compound  space group  case  functional  remark  result
TiIr$_2$Ga  #225  -  rev-vdW-DF2  -  ΔE$_f$ -0.67 eV atom⁻¹
RhPtSi  #216  -  r²SCAN  -  volume per atom 14.8 Å³/atom
ICl  P21/c  -  BEEF-vdW  doubtful: it relaxed to a cell whose proportions differ from the given one's by over 8%  lowest q = 0 optical phonon frequency ν$_{opt}$ (minus sign if imaginary) 20.94 cm-1
Pd$_9$AlIn$_2$  #71  +1.6% biaxial strain in the (001) plane  GGA-PBEsol  -  mean density of states in a window of roughly ±0.4 eV centred on E$_F$ 0.588 states/eV per atom; E$_{strained}$ − E$_{unstrained}$ 4.164 meV per atom; average in-plane stress (tensile positive) 2.545 GPa
RuNiAl$_2$  #225  -  MS1  -  volume per atom 12.5 Å³/atom
AuIn$_3$As$_2$Te$_2$  #115  at 6 GPa  r2SCAN+D4+SOC  doubtful: so small a gap may close between the k-points  calculated energy band gap 0.02 eV
LaAlSeS  #6  +1.6% biaxial strain in the (001) plane, other dimensions held  rSCAN  -  calculated minimum vertical band gap 1.174 eV
V$_6$Mo  #148  -  r2SCAN+rVV10  -  volume per atom 13.5 Å³/atom
Al$_3$B$_2$P$_3$As$_2$  #160  -1.5% biaxial strain in the (0001) plane  HSE  -  lowest q = 0 optical phonon frequency ν$_{opt}$ (minus sign if imaginary) 67.58 cm-1
MnSeF  #156  +0.75% shear strain between [11-20] and [1-100]  MS-PBEl  -  magnetization M 1.33 μB per atom
ScLiZnAl  #216  -  GGA-PBEsol  -  ΔE$_f$ -0.30 eV atom⁻¹
TlCdRhBr$_6$  #149  -  HSE  -  lowest q = 0 optical phonon frequency ν$_{opt}$ (minus sign if imaginary) 20.58 cm-1